Calculated properties

1. zinc-blende GeSi (F-43m): r²SCAN phonon-induced slope of Eg(T) at 300 K without thermal expansion -0.27 meV/K, fixed-lattice el-ph contribution to ΔEg(ZPR) -55 meV, vibrational correction to the static bandgap at 300 K without lattice expansion -105 meV
2. Ba4Mn3O10B (Amm2, #38): r²SCAN+U rms vibrational amplitude of barium along a single axis at T = 298 K 0.075 Å, rms vibrational amplitude of manganese along a single axis at T = 298 K 0.062 Å, rms vibrational amplitude of boron along a single axis at T = 298 K 0.104 Å, rms vibrational amplitude of oxygen along a single axis at T = 298 K 0.111 Å